Calculated properties

1. SnCa3Ge2Te6 (P1): AM05 (remark: doubtful: it includes the strain energy of another functional's geometry) ΔH_mix relative to CaGeTe2 (Pm) and CaSnTe2 (Pm) 0.882 meV per atom